DFT results

Task: estimate the r2SCAN+D3(BJ)-ATM result for Ag3InGa2S6 in C2/m, #12 (remark: doubtful: it includes the strain energy of another functional's geometry).
Answer: ΔE_mix vs. R-3m AgGaS2 and R-3m AgInS2 7.821 meV per atom